First-principles data

Ca2Ge3O8(31-1) surface in No. 12
functional: r2SCAN meta-GGA
ionization potential: 6.77 eV

K2MgSn(0001) surface in No. 194
functional: r2SCAN meta-GGA
surface energy: 0.10 J/m2